DFT results

Crystal	Space group	Case	Functional	Remark	γ$_{surf}$ [J/m²]
TiNbRuAl2	I4mm	(110) surface, 4.3 Å film	PET-OMat-S (machine-learned potential)	-	1.62
trigonal LuF$_3$(10$\bar{1}$0) slab	#164	13.4 Å film	LAK	doubtful: it includes the strain energy of another functional's geometry	0.53